Relaxed structures from a DFT study of the P vacancy at the P core of the perfect 60° dislocation in InP (F-43m)

They can include metastable forms and reference structures, such as a clean host or a free molecule. Learned potentials proposed many of the starting structures, and made any amorphous part.

The defect in the dipole's cell (In288P287, net moment 1 μB), relaxed in r2SCAN:
575
Lattice="19.6787 -20.5315 -0.9592 23.5939 20.5315 0.4259 0 0 16.707" pbc="T T T"
P 25.764 -0.474 -0.308
P 23.938 -3.85 -0.024
In 19.063 -2.98 -0.021
In 26.349 -2.993 -0.025
P 21.714 -7.258 0.139
In 24.119 -6.411 0.114
P 16.724 -3.887 0.065
P 31.578 -3.575 0.11
P 21.508 -17.536 0.187
In 16.807 -16.69 0.249
In 23.964 -16.658 0.183
P 24.131 -14.091 0.216
In 26.576 -13.259 0.239
In 19.343 -13.244 0.247
P 26.64 -10.672 0.206
In 21.777 -9.819 0.202
In 29.076 -9.812 0.244
P 29.092 -7.197 0.162
In 16.908 -6.427 0.208
In 31.519 -6.234 0.211
In 12.033 -3.159 0.193
P 16.95 -14.137 0.317
P 19.378 -10.687 0.252
In 14.628 -9.868 0.384
P 14.561 -7.344 0.398
In 34.205 -2.896 0.41
P 12.238 -10.702 0.521
In 9.832 -6.572 0.602
P 42.138 -0.474 0.563
In 37.473 0.435 0.602
P 7.42 -7.313 0.723
P 9.766 -4.075 0.732
P 35.001 -0.417 0.688
P 37.998 2.956 0.754
In 5.348 -2.929 0.885
In 33.446 4.07 0.933
In 35.853 7.313 0.875
P 5.995 -0.432 1.018
P 33.437 6.577 0.99
In 1.317 0.462 1.082
P 31.088 3.187 1.067
In 31.02 10.701 1.081
In 8.499 0.372 1.181
P 9.164 2.893 1.173
In 28.66 7.361 1.165
P 28.622 9.885 1.189
P 11.76 6.208 1.323
P 26.312 6.426 1.303
P 14.201 9.796 1.286
P 21.48 9.803 1.346
In 16.635 10.653 1.343
In 23.879 10.687 1.302
P 16.722 13.241 1.334
P 23.95 13.244 1.331
In 26.345 14.151 1.275
In 11.74 3.548 1.43
In 26.446 3.881 1.362
P 19.101 6.373 1.408
In 14.172 7.172 1.373
In 21.506 7.241 1.384
In 19.168 14.083 1.364
P 19.399 16.647 1.424
P 26.537 16.701 1.358
In 21.859 17.539 1.419
P 16.83 2.935 1.514
P 24.107 2.959 1.488
In 19.243 3.809 1.518
P 14.823 -0.521 1.744
P 29.321 -0.42 1.735
In 17.207 0.389 1.745
In 24.535 0.428 1.746
P 22.174 -0.464 1.779
In 22.667 -2.992 2.041
In 31.421 0.864 2.025
P 20.286 -3.85 2.085
P 27.683 -3.807 2.098
In 15.459 -3.018 2.095
In 30.123 -2.897 2.136
P 25.376 -7.246 2.214
In 20.489 -6.402 2.22
In 27.799 -6.386 2.233
P 17.934 -17.578 2.328
In 20.351 -16.662 2.282
P 20.521 -14.103 2.329
In 22.937 -13.233 2.305
P 22.99 -10.667 2.292
P 30.275 -10.733 2.348
In 18.19 -9.82 2.344
In 25.412 -9.821 2.288
P 18.111 -7.273 2.298
P 32.73 -7.173 2.322
In 15.807 -13.246 2.416
P 13.141 -3.899 2.375
P 15.815 -10.711 2.455
In 13.333 -6.423 2.455
In 35.202 -6.397 2.459
P 35.392 -3.816 2.504
In 11.043 -9.865 2.619
In 37.91 -2.997 2.557
P 10.999 -7.353 2.687
P 38.564 -0.49 2.683
In 41.018 0.424 2.658
In 6.316 -6.397 2.832
In 8.817 -2.974 2.844
In 34.049 0.683 2.815
P 6.442 -3.863 2.933
In 36.947 3.925 2.855
P 37.009 6.452 2.946
P 9.82 -0.652 3.015
P 34.555 3.166 2.998
In 32.258 7.396 3.092
P 2.473 -0.432 3.153
In 4.96 0.452 3.169
P 5.475 2.991 3.224
In 29.914 4.06 3.167
P 29.87 6.57 3.241
P 32.22 9.91 3.156
In 7.985 3.795 3.274
P 8.095 6.381 3.293
In 27.457 10.746 3.292
P 27.511 13.285 3.344
In 10.559 7.178 3.376
In 25.117 7.288 3.395
P 17.843 9.768 3.433
P 25.08 9.839 3.381
In 20.264 10.644 3.434
In 13.003 10.731 3.355
P 20.357 13.214 3.447
In 22.776 14.103 3.427
P 13.035 2.562 3.532
P 27.647 3.016 3.457
P 15.409 6.261 3.467
P 22.738 6.398 3.471
In 17.829 7.179 3.486
P 23.012 16.661 3.497
In 25.436 17.588 3.464
P 20.517 2.964 3.616
In 15.452 3.631 3.579
In 22.896 3.843 3.563
P 18.549 -0.454 3.844
In 20.921 0.422 3.827
In 28.081 0.505 3.785
P 25.766 -0.468 3.869
In 13.385 -0.145 3.893
In 19.026 -2.979 4.143
P 16.675 -3.861 4.228
P 23.939 -3.845 4.152
In 26.349 -2.988 4.151
P 21.714 -7.255 4.314
P 29.092 -7.196 4.339
In 24.119 -6.407 4.29
P 31.577 -3.574 4.284
P 21.514 -17.536 4.362
In 16.806 -16.688 4.424
In 23.971 -16.662 4.353
P 24.134 -14.094 4.391
In 26.58 -13.262 4.417
In 19.343 -13.24 4.422
P 19.38 -10.684 4.427
P 26.641 -10.674 4.384
In 21.778 -9.815 4.377
In 29.077 -9.812 4.421
In 16.897 -6.398 4.375
In 31.518 -6.233 4.386
P 16.952 -14.136 4.492
In 14.619 -9.83 4.533
P 14.54 -7.3 4.518
In 12.174 -2.704 4.489
In 34.203 -2.895 4.584
P 12.239 -10.69 4.683
P 42.152 -0.473 4.733
In 9.884 -6.421 4.788
In 37.469 0.436 4.776
P 7.478 -7.242 4.905
P 9.933 -3.901 4.895
P 34.997 -0.416 4.862
P 37.998 2.957 4.929
In 5.4 -2.921 5.038
In 35.854 7.323 5.044
In 8.767 0.306 5.097
In 33.447 4.075 5.107
P 6.168 -0.451 5.225
In 1.337 0.459 5.243
P 31.09 3.191 5.241
P 33.44 6.582 5.161
In 28.672 7.388 5.342
In 31.049 10.762 5.259
P 9.212 2.87 5.357
P 28.651 9.917 5.366
In 26.36 14.161 5.443
In 11.774 3.593 5.521
In 26.451 3.893 5.539
P 11.771 6.236 5.475
P 26.325 6.441 5.479
In 14.186 7.185 5.527
P 14.206 9.805 5.455
P 21.489 9.815 5.519
In 16.641 10.659 5.513
In 23.888 10.697 5.473
P 16.725 13.245 5.508
P 23.963 13.253 5.504
In 19.172 14.086 5.537
P 26.577 16.709 5.529
P 19.114 6.394 5.581
In 21.518 7.255 5.554
P 19.404 16.649 5.598
In 21.865 17.54 5.592
P 16.866 2.951 5.683
P 24.112 2.967 5.664
In 19.265 3.835 5.68
P 15.063 -0.527 5.926
P 29.323 -0.418 5.91
In 17.371 0.427 5.941
In 24.53 0.433 5.922
P 22.165 -0.455 5.957
P 20.277 -3.846 6.245
In 22.661 -2.985 6.211
In 31.421 0.868 6.202
P 27.684 -3.804 6.273
In 30.124 -2.895 6.312
P 25.377 -7.244 6.388
In 20.484 -6.398 6.393
In 27.799 -6.384 6.409
In 15.52 -3.015 6.359
P 17.935 -17.579 6.5
In 20.351 -16.66 6.452
P 20.521 -14.102 6.503
In 22.936 -13.231 6.476
P 22.991 -10.666 6.466
P 30.277 -10.741 6.522
In 18.187 -9.815 6.514
In 25.412 -9.818 6.462
P 18.104 -7.267 6.461
P 32.73 -7.174 6.497
P 13.21 -3.943 6.542
In 15.804 -13.234 6.582
P 15.807 -10.697 6.606
In 13.369 -6.454 6.624
In 35.202 -6.397 6.633
P 35.39 -3.816 6.678
In 37.908 -2.997 6.729
In 11.044 -9.862 6.779
P 11.013 -7.351 6.843
In 41.017 0.424 6.821
P 38.563 -0.49 6.854
In 6.303 -6.414 7.009
In 8.811 -3.114 7.034
In 34.049 0.685 6.991
In 36.947 3.929 7.028
P 6.411 -3.881 7.12
P 37.008 6.456 7.115
P 34.556 3.168 7.171
P 2.496 -0.431 7.313
In 4.994 0.448 7.303
In 29.915 4.061 7.341
In 32.259 7.396 7.263
P 32.221 9.91 7.328
P 9.605 -0.679 7.379
P 5.48 2.989 7.397
In 7.99 3.769 7.434
P 29.87 6.57 7.416
P 8.103 6.362 7.464
In 10.565 7.166 7.549
In 13.003 10.73 7.528
In 27.454 10.741 7.465
P 27.498 13.278 7.52
P 27.647 3.017 7.633
P 15.454 6.369 7.639
P 22.737 6.401 7.646
In 25.116 7.289 7.57
P 17.863 9.809 7.609
P 25.076 9.838 7.554
In 20.283 10.666 7.609
P 20.369 13.232 7.622
In 22.787 14.113 7.599
In 25.452 17.591 7.625
P 13.147 2.846 7.651
In 15.562 3.784 7.736
In 22.896 3.847 7.74
In 17.874 7.234 7.663
P 23.025 16.669 7.667
P 20.518 2.968 7.791
In 13.652 0.287 7.851
P 25.765 -0.467 8.045
In 20.951 0.432 8.035
In 28.08 0.505 7.959
P 18.589 -0.455 8.072
P 23.937 -3.844 8.322
In 19.075 -2.979 8.333
In 26.349 -2.988 8.325
P 16.736 -3.889 8.44
P 21.512 -17.535 8.532
In 23.968 -16.656 8.519
P 21.713 -7.254 8.485
P 29.092 -7.197 8.514
In 24.118 -6.406 8.463
P 31.577 -3.574 8.461
In 16.805 -16.688 8.594
P 24.133 -14.089 8.563
In 26.581 -13.263 8.581
In 19.341 -13.24 8.595
P 19.377 -10.683 8.597
P 26.642 -10.675 8.556
In 21.776 -9.814 8.55
In 29.078 -9.813 8.595
In 16.916 -6.428 8.565
In 31.519 -6.233 8.562
P 11.461 -0.69 8.588
P 16.949 -14.135 8.656
In 14.626 -9.86 8.707
P 14.561 -7.334 8.691
In 12.095 -3.147 8.681
P 12.236 -10.696 8.849
In 34.204 -2.895 8.76
P 42.144 -0.471 8.899
In 37.47 0.436 8.949
In 9.825 -6.592 8.961
P 34.999 -0.416 9.036
P 7.412 -7.321 9.084
P 9.806 -4.104 9.102
P 37.997 2.958 9.102
In 5.372 -2.932 9.227
In 35.852 7.318 9.217
In 33.446 4.071 9.281
P 33.437 6.578 9.334
P 6.065 -0.449 9.43
In 1.326 0.462 9.389
P 31.089 3.185 9.415
In 31.017 10.696 9.436
In 8.605 0.39 9.456
P 9.219 2.905 9.548
In 28.659 7.36 9.519
P 28.62 9.883 9.543
P 14.207 9.82 9.635
In 23.886 10.693 9.65
In 26.351 14.154 9.62
In 11.797 3.595 9.703
In 26.446 3.883 9.716
P 11.775 6.243 9.659
P 26.311 6.427 9.655
In 14.187 7.205 9.709
In 21.518 7.25 9.733
P 21.487 9.812 9.697
In 16.644 10.669 9.691
P 23.956 13.249 9.68
P 16.725 13.253 9.685
In 19.173 14.09 9.712
P 26.555 16.702 9.707
P 24.107 2.961 9.841
P 19.114 6.386 9.76
P 19.401 16.653 9.771
In 21.861 17.542 9.757
P 16.856 2.95 9.86
In 19.264 3.821 9.863
P 14.91 -0.537 10.072
P 22.186 -0.462 10.149
P 29.32 -0.421 10.087
In 17.272 0.404 10.099
In 24.544 0.432 10.107
P 20.302 -3.854 10.436
P 27.683 -3.807 10.449
In 22.681 -2.991 10.396
In 31.422 0.862 10.376
In 15.519 -3.019 10.504
In 30.124 -2.897 10.489
In 20.348 -16.661 10.625
P 22.988 -10.664 10.64
In 25.411 -9.819 10.635
P 18.12 -7.284 10.649
P 25.375 -7.244 10.563
In 20.497 -6.406 10.574
In 27.8 -6.387 10.586
P 17.931 -17.575 10.675
P 20.518 -14.103 10.677
In 22.934 -13.229 10.65
P 30.277 -10.732 10.7
In 18.193 -9.831 10.695
P 32.731 -7.169 10.675
In 15.808 -13.256 10.758
P 15.816 -10.722 10.778
In 13.375 -6.547 10.8
In 35.203 -6.393 10.812
P 13.246 -4.033 10.751
P 35.391 -3.813 10.856
In 37.91 -2.995 10.906
In 11.045 -9.912 10.964
P 11.008 -7.405 11.029
P 38.563 -0.487 11.029
In 41.016 0.427 10.993
In 6.286 -6.438 11.191
In 8.787 -3.159 11.228
In 34.051 0.682 11.167
In 36.946 3.924 11.204
P 6.383 -3.902 11.303
P 34.554 3.165 11.347
P 37.006 6.451 11.29
In 32.255 7.373 11.442
P 2.419 -0.428 11.488
In 4.872 0.48 11.469
In 29.912 4.047 11.518
P 32.214 9.884 11.506
P 9.558 -0.726 11.643
P 5.466 3.001 11.568
In 7.979 3.804 11.618
P 8.096 6.386 11.642
P 29.864 6.555 11.593
In 27.443 10.728 11.644
In 10.563 7.178 11.725
In 25.11 7.28 11.749
P 25.065 9.83 11.734
In 13.003 10.737 11.708
P 27.481 13.266 11.7
P 27.642 3.008 11.81
P 15.445 6.361 11.817
P 22.732 6.394 11.825
In 17.869 7.227 11.838
P 17.857 9.804 11.785
In 20.278 10.661 11.786
P 20.359 13.227 11.798
In 22.776 14.107 11.775
P 22.999 16.664 11.841
In 25.416 17.587 11.795
P 13.126 2.826 11.854
In 15.553 3.776 11.919
In 22.893 3.839 11.918
P 20.513 2.964 11.972
In 13.648 0.29 12.122
In 28.082 0.499 12.141
P 18.554 -0.458 12.218
P 25.767 -0.473 12.23
In 20.926 0.425 12.197
P 23.943 -3.849 12.509
In 19.071 -2.979 12.502
In 26.354 -2.992 12.506
In 24.121 -6.411 12.644
P 16.731 -3.887 12.595
P 31.578 -3.575 12.639
P 21.504 -17.534 12.709
In 23.958 -16.648 12.696
P 24.129 -14.083 12.739
P 26.639 -10.666 12.733
In 21.777 -9.82 12.731
P 21.716 -7.259 12.67
P 29.093 -7.199 12.693
In 16.915 -6.431 12.736
In 31.519 -6.233 12.742
In 16.805 -16.69 12.777
P 16.947 -14.136 12.844
In 26.575 -13.251 12.763
In 19.342 -13.248 12.775
P 19.378 -10.691 12.781
In 29.079 -9.815 12.777
P 11.448 -0.836 12.833
In 14.637 -9.904 12.884
P 14.579 -7.385 12.866
In 12.097 -3.31 12.882
In 34.206 -2.895 12.939
P 12.24 -10.716 13.038
In 9.814 -6.646 13.144
P 42.123 -0.472 13.081
In 37.475 0.436 13.129
P 35.001 -0.416 13.215
P 7.397 -7.347 13.261
P 9.775 -4.158 13.29
P 37.996 2.958 13.281
In 5.321 -2.938 13.389
In 35.853 7.3 13.399
In 33.445 4.063 13.46
P 33.436 6.568 13.515
P 5.935 -0.432 13.577
In 8.407 0.39 13.618
In 1.294 0.468 13.583
P 31.088 3.178 13.593
In 31.007 10.671 13.611
P 9.173 2.882 13.717
In 28.652 7.347 13.696
P 28.609 9.869 13.721
P 11.762 6.24 13.837
P 26.304 6.417 13.834
P 14.203 9.813 13.813
In 23.878 10.687 13.829
In 26.334 14.147 13.798
In 11.755 3.597 13.896
In 26.441 3.873 13.894
P 19.109 6.385 13.937
In 14.18 7.197 13.889
In 21.513 7.246 13.911
P 21.48 9.807 13.874
In 16.64 10.663 13.87
P 16.723 13.248 13.863
P 23.942 13.243 13.858
In 19.17 14.086 13.892
P 26.515 16.698 13.877
In 21.855 17.539 13.942
P 16.849 2.947 14.041
P 24.1 2.954 14.021
In 19.257 3.821 14.042
P 19.396 16.65 13.951
P 14.942 -0.527 14.281
P 22.159 -0.465 14.321
P 29.324 -0.424 14.266
In 17.298 0.403 14.279
In 24.524 0.424 14.281
P 20.289 -3.853 14.612
P 27.686 -3.808 14.629
In 22.67 -2.993 14.572
In 31.425 0.858 14.558
P 25.377 -7.246 14.744
In 15.533 -3.023 14.667
In 30.126 -2.9 14.668
In 20.351 -16.665 14.81
In 22.935 -13.234 14.834
P 22.989 -10.669 14.821
In 25.411 -9.82 14.817
P 18.112 -7.282 14.827
In 20.49 -6.405 14.752
In 27.8 -6.387 14.764
P 17.932 -17.578 14.857
P 20.519 -14.106 14.859
In 15.806 -13.248 14.947
P 30.276 -10.745 14.882
In 18.188 -9.83 14.874
P 32.729 -7.176 14.854
P 13.307 -4.122 14.924
P 15.809 -10.711 14.983
In 13.405 -6.619 14.984
In 35.201 -6.399 14.991
P 35.391 -3.817 15.035
In 11.042 -9.919 15.149
In 37.909 -2.998 15.087
P 11.016 -7.413 15.213
P 38.563 -0.49 15.212
In 41.017 0.424 15.186
In 34.054 0.682 15.347
In 6.266 -6.457 15.363
In 8.693 -3.187 15.376
In 36.947 3.924 15.386
P 6.307 -3.923 15.465
P 11.496 -0.98 15.489
P 34.554 3.165 15.529
P 37.007 6.451 15.477
In 32.254 7.37 15.621
P 9.35 -0.713 15.707
P 2.402 -0.427 15.673
In 4.846 0.491 15.676
P 5.452 3.007 15.745
In 29.912 4.046 15.695
P 32.212 9.881 15.685
In 7.962 3.806 15.793
P 8.089 6.388 15.817
P 29.863 6.554 15.77
In 27.435 10.719 15.822
In 10.56 7.16 15.918
In 25.104 7.274 15.927
P 25.058 9.823 15.912
In 13.001 10.726 15.89
P 27.463 13.254 15.875
P 27.643 3.007 15.987
P 15.44 6.359 15.997
P 22.725 6.388 16.004
In 17.865 7.223 16.018
P 17.855 9.8 15.964
In 20.276 10.658 15.965
P 20.359 13.224 15.978
In 22.776 14.106 15.958
P 23 16.663 16.025
In 25.419 17.585 15.988
P 13.102 2.865 16.054
In 15.547 3.776 16.103
In 22.885 3.834 16.098
P 20.503 2.96 16.152
In 13.584 0.343 16.294
In 28.079 0.498 16.314
P 18.534 -0.461 16.414
In 20.909 0.421 16.38
